First-principles data

## trigonal Si4Ge3Sn in P3m1, Bi incorporated on the Sn sublattice, 1 out of 4
DFT (LDA) results
remark: doubtful: it includes the strain energy of another functional's geometry
substitutional energy: 0.9 eV

## monoclinic SnGeSe4 in P2/m, As incorporated on the Se sublattice (next to 2 Ge and 1 Sn), 1 out of 16
PET-OMAD-S (machine-learned potential) results
remark: doubtful: it includes the strain energy of another functional's geometry
substitutional energy: 1.0 eV

## cubic Ti4Co4SbAs3 in P-43m, Ta incorporated on the Ti sublattice (site 1 of 2), 1 out of 8
DFT-PBE results
substitutional energy: 1.6 eV

## rhombohedral Sc3InAlN5 in R3m, Hg incorporated on the Al sublattice, 1 out of 4
DFT (LDA) results
substitutional energy: 6.5 eV

## monoclinic Au2P3 in C2/m, Ag incorporated on the Au sublattice (2-fold site), 1 out of 12
AM05 results
remark: doubtful: it includes the strain energy of another functional's geometry
substitutional energy: 0.2 eV

## rhombohedral Ru4Ge3Si in R3, Bi incorporated on the Si sublattice, 1 out of 4
DFT-PBE results
remark: doubtful: it includes the strain energy of another functional's geometry
substitutional energy: 3.0 eV

## tetragonal Cu3PTe4 in I-42m, Zn incorporated on the Cu sublattice (site 1 of 2), 1 out of 12
SevenNet-0 (machine-learned potential) results
remark: doubtful: it relaxed to a cell whose proportions differ from the given one's by over 8%
substitutional energy: -0.5 eV

## Na2O in Fm-3m, Li substituting for Na, 1 in 32
DFT-r2SCAN results
substitutional energy: -0.4 eV

## monoclinic In4SeS3 in Pm, N incorporated on the S sublattice (site 1 of 3), 1 out of 12
PET-MAD-S 1.6 (machine-learned potential) results
remark: doubtful: it relaxed to a cell whose proportions differ from the given one's by over 8%
substitutional energy: 2.5 eV

## tetragonal LaTi2TaO8 in I-4m2, Ga incorporated on the Ti sublattice (site 1 of 2), 1 out of 6
PET-OMat-S (machine-learned potential) results
substitutional energy: 5.0 eV

## monoclinic InGa2As2Sb in Cm, Si incorporated on the Ga sublattice, -1% biaxial strain in the (001) plane (indexed on the ordered cell), 1 in 10
DFT (LDA) results
remark: doubtful: it includes the strain energy of another functional's geometry
substitutional energy: 1.0 eV

## Rb2MnS2 in Ibam, Cu substituting for Mn, 1 in 6
PET-OMat-S+D3(BJ) (machine-learned potential) results
remark: not the ground state
substitutional energy: 0.7 eV